First-principles data

[PBE] In5Al3N8 in P3m1, +1.6% biaxial strain in the (0001) plane: strain normal to the (0001) plane = -0.968 %
[PBE+D3(BJ)] W3MoS4Se4 in P3m1, -1% biaxial strain in the (0001) plane: strain normal to the (0001) plane = 0.369 %
[rev-vdW-DF2] GeBi2Sb2Te7 in P-3m1, biaxial ε_∥ = +1%, (0001) plane: strain normal to the (0001) plane = -1.122 %
[PBE+D3(BJ)] ordered W0.5Mo0.5Se2 in P-6m2, biaxial ε_∥ = +1.5%, (0001) plane: strain normal to the (0001) plane = -0.578 %
[PBE] ordered Ge0.375Si0.625 in P3m1, biaxial ε_∥ = -2%, (0001) plane: strain normal to the (0001) plane = 0.643 %
[PBEsol] Li3LaBi2 in P-3m1, -1% biaxial strain in the (0001) plane: strain normal to the (0001) plane = 0.544 %
[PBE+D3(BJ)] WMoS4 in P-6m2, -3% biaxial strain in the (0001) plane: strain normal to the (0001) plane = 1.034 %
[PBE+D3(BJ)] ZrTe2 in P-3m1, -0.5% biaxial strain in the (0001) plane: strain normal to the (0001) plane = 0.256 %
[PBE+D3(BJ)] NbWS2Se2 in P-6m2, +1% biaxial strain in the (0001) plane: strain normal to the (0001) plane = -0.312 %
[PBE+D3(BJ)] Al4TeSe2S in P3m1, biaxial ε_∥ = -0.75%, (0001) plane: strain normal to the (0001) plane = 0.418 %
[PBE] Li2TaNbO6 in R3, biaxial ε_∥ = +3.6%, (0001) plane: strain normal to the (0001) plane = -1.734 %
[PBE+D3(BJ)] HfZrS3Se in P3m1, +2.4% biaxial strain in the (0001) plane: strain normal to the (0001) plane = -1.038 %
[PBE] rhombohedral LaFeO3, biaxial ε_∥ = -4.5%, (0001) plane: strain normal to the (0001) plane = 1.302 %
[PBEsol] BaCa2F6 in P-3m1, biaxial ε_∥ = +1.6%, (0001) plane: strain normal to the (0001) plane = -1.412 %
[PBEsol] MgCdSn2O6 in R3, biaxial ε_∥ = -2%, (0001) plane: strain normal to the (0001) plane = 1.885 %
[PBE+D3(BJ)] Bi2InSbTe6 in R3m, biaxial ε_∥ = +1.2%, (0001) plane: strain normal to the (0001) plane = -1.430 %